First-principles data

intermetallic Fe$_{7}$Co$_{2}$ (P$\bar{3}$m1)
functional: r2SCAN
net magnetic moment μ: 2.5 μB per atom

Y27PN26 (Fm-3m)
functional: r2SCANh
net magnetic moment μ: 0.0 μB per atom

aragonite-type barium carbonate
functional: r2SCAN
net magnetic moment μ: 0.0 μB per atom

magnesium tungsten oxide (Mg$_{2}$WO$_{5}$) (Cmcm)
functional: r2SCANh
net magnetic moment μ: 0.0 μB per atom

CsSnSbTe$_{3}$ (P2$_{1}$/m)
functional: r2SCAN+rVV10
net magnetic moment μ: 0.0 μB per atom

BaMgSiO4 (P63)
functional: r2SCAN
net magnetic moment μ: 0.0 μB per atom

nickel palladium antimonide (NiPdSb$_{6}$) (C2/m)
functional: r2SCAN+rVV10
net magnetic moment μ: 0.0 μB per atom

Ba4TiNb9O18 (P4/mmm)
functional: r2SCAN
net magnetic moment μ: 0.0 μB per atom

Y$_{3}$ONS$_{2}$ (C2/m)
functional: HSE06
net magnetic moment μ: 0.0 μB per atom

Mg2PdAg (P4/mmm)
functional: r2SCAN
net magnetic moment μ: 0.0 μB per atom

lead gallium oxide (PbGa$_{4}$O$_{7}$) (Pmn2$_{1}$)
functional: r2SCAN
net magnetic moment μ: 0.0 μB per atom

Nb3Se4 (P63/m)
functional: r2SCAN+rVV10
net magnetic moment μ: 0.0 μB per atom

strontium manganese titanium oxide (Sr$_{4}$MnTi$_{3}$O$_{12}$) (Im$\bar{3}$m)
functional: r2SCAN+U
net magnetic moment μ: 0.0 μB per atom

manganese hafnium sulfide (MnHf$_{3}$S$_{8}$) (R$\bar{3}$m)
functional: r2SCAN+rVV10
net magnetic moment μ: 0.0 μB per atom

intermetallic LiCaBi (Pnma)
functional: r2SCAN+rVV10
net magnetic moment μ: 0.0 μB per atom

barium neodymium cobalt oxide (BaNd$_{2}$CoO$_{5}$) (Immm)
functional: r2SCAN
remark: 4f moments left out
net magnetic moment μ: 0.0 μB per atom

intermetallic Mg$_{5}$Hf$_{3}$ (P$\bar{6}$m2)
functional: r2SCAN
net magnetic moment μ: 0.0 μB per atom

dithallium pentasulfide (Tl$_{2}$S$_{5}$) (P2$_{1}$2$_{1}$2$_{1}$)
functional: r2SCAN+rVV10
net magnetic moment μ: 0.0 μB per atom

PbMg11Zn24O36 (Fmm2)
functional: r2SCANh
net magnetic moment μ: 0.0 μB per atom

RbBiClF$_{3}$ (Pbca)
functional: r2SCAN
net magnetic moment μ: 0.0 μB per atom

intermetallic Li$_{2}$Mg$_{2}$Cu (R$\bar{3}$m)
functional: LDA
net magnetic moment μ: 0.0 μB per atom

Cd$_{3}$Se$_{2}$S (Cc)
functional: r2SCAN+rVV10
net magnetic moment μ: 0.0 μB per atom

intermetallic ScAg$_{2}$In (Fm$\bar{3}$m)
functional: r2SCAN
net magnetic moment μ: 0.0 μB per atom

tantalum niobium carbide (TaNb$_{4}$C$_{5}$) (Immm)
functional: r2SCAN
net magnetic moment μ: 0.0 μB per atom

intermetallic Sc$_{2}$NbNi$_{9}$ (P4/mmm)
functional: r2SCAN
remark: the magnetic order is undecided
net magnetic moment μ: 0.0 μB per atom

hafnium aluminum phosphide (Hf$_{4}$AlP) (I422)
functional: r2SCAN+rVV10
net magnetic moment μ: 0.0 μB per atom

scandium(III) fluoride (ScF$_{3}$) (Pm$\bar{3}$m)
functional: r2SCAN
net magnetic moment μ: 0.0 μB per atom

Hg8Cd3TaTe8S4 (Cm)
functional: r2SCAN+rVV10
net magnetic moment μ: 0.0 μB per atom

ZrIrZn (Cmcm)
functional: r2SCAN
net magnetic moment μ: 0.0 μB per atom

intermetallic MoRu$_{3}$ (P$\bar{6}$m2)
functional: r2SCAN
net magnetic moment μ: 0.0 μB per atom

AgZnAl2 (R-3m)
functional: r2SCAN
net magnetic moment μ: 0.0 μB per atom

Sc7Au2Te2 (Imm2)
functional: r2SCAN
remark: the magnetic order is undecided
net magnetic moment μ: 0.1 μB per atom